Simulation summary

With r²SCAN, we obtain for Sc3Mn4Ge4 (Immm) a V/N of 17.1 Å3/atom.

With HSE, we obtain for Li3Ni4SbO8 (No. 139) a V/N of 9.2 Å3/atom.